First-principles data

With DFT (r2SCAN), we obtain for a random hcp Ru0.667Ir0.333 alloy a cell parameter a of 2.718 Å, a lattice constant c of 4.293 Å, an average Ir-Ir nearest-neighbor distance of 2.701 Å, a ⟨d(Ir-Ru)⟩ of 2.693 Å and an average Ru-Ru nearest-neighbor distance of 2.681 Å.
Calculations on Al0.83Sc0.17N with 4.17% cation-site Gd doping in the layered-hexagonal (h-BN-type) phase, layers held planar (relaxed lattice parameters and positions (zero stress), one Al38Sc8Gd2N48 SQS, no configurational averaging) with DFT-PBEsol (remark: not checked against measurements) yield an a-axis length of 3.396 Å and a cell length c of 4.280 Å.
With DFT-PBEsol, we obtain for the Ca3Hf2O7 member of the Ruddlesden-Popper homologous series ((001) film at +2% biaxial strain, space group Cmc21, the ideal Ruddlesden-Popper cell's axes a ≤ b) (remark: not checked against measurements) a unit-cell dimension a of 4.082 Å, a length of lattice vector b of 4.082 Å, a unit-cell dimension c of 19.406 Å, a unit-cell volume per formula unit (V/Z) of 161.67 Å^3 and an average M–X–M angle between connected octahedra of 148.3 degrees.
In the lab, AlSb (F-43m) shows a = 6.135 Å (zinc blende). With DFT-PBEsol, we obtain for AlSb a unit cell dimension a of 6.169 Å.
With DFT-PBEsol, we obtain for vacancy-compensated Ge-doped Al0.75Sc0.25N in the layered hexagonal phase, kept flat, with 12.5% Ge and 4.17% vacancies per cation site (relaxed lattice parameters and positions (zero stress), one Al28Sc12Ge6N48 SQS, no configurational averaging) (remark: not checked against measurements) an a-axis length of 3.409 Å and a cell length c of 4.286 Å.
Calculations on vacancy-compensated Ti-doped Al0.75Sc0.25N in the layered hexagonal phase, kept flat, with 18.8% Ti and 6.25% vacancies per cation site (relaxed lattice parameters and positions (zero stress), one Al24Sc12Ti9N48 SQS, no configurational averaging) with DFT-PBEsol (remark: not checked against measurements) yield an a-axis length of 3.433 Å and a cell length c of 4.274 Å.
Calculations on layered hexagonal AlN co-doped with 4.17 cat% Ca and 2.08 cat% Ta, held flat (relaxed lattice parameters and positions (zero stress), one Al45Ca2TaN48 SQS, no configurational averaging) with DFT (LDA) (remark: not checked against measurements) yield an a-axis length of 3.312 Å and a cell length c of 4.146 Å.
Calculations on polar orthorhombic (Pca21) Hf0.5Zr0.5O2 with Ga on 3.12% of the cation sites, Sc on 3.12% of the cation sites and compensating vacancies on 1.56% of the O sites (stress-free, one quasi-random Hf15Zr15GaScO63 cell) with r2SCAN+rVV10 (remark: not checked against measurements) yield an a-axis length of 5.238 Å, a unit-cell dimension along the b axis of 5.033 Å and a cell length c of 5.066 Å.